Simulation summary

r2SCAN meta-GGA gives SrRuNiO6 in P312 a magnetic moment per atom of 0.2 μB/atom.